DFT results

Compound & Symmetry & Method & Result \\
\hline
Zr$_{4}$In$_{2}$BC & P-3m1 & GGA-PBEsol & incompressibility 115 GPa \\
InAu$_{2}$Sb & R-3m & BEEF-vdW & density of electronic states g(E) within roughly 0.2 eV on either side of the Fermi level 0.494 states/eV per atom; mean Fermi velocity ⟨v$_{F}$⟩ 9.792 10⁵ m/s \\